At the HISS + transition-state theory with r²SCAN prefactors level, a-In-Ga-Zn-O (In:Ga:Zn = 4:1:1) containing an H_i defect (number of atoms: 174, sample index: 3) (remark: a learned potential made the glass; the activation energy is too high, to judge by measurements) shows an activation energy of the defect's diffusivity (charge +1, 100 to 400 °C) of 1.34 eV and a log10 of the diffusivity's Arrhenius prefactor in cm²/s (charge +1, 100 to 400 °C) of -1.9.

According to r²SCAN, an extra Mg atom in amorphous AlN (mean over cells' lowest sites) (remark: not checked against measurements; a learned potential made the glass; a charge between them is left out, as it didn't stay on the guest) has a transition level above valence band (+2/0) of 1.76 eV.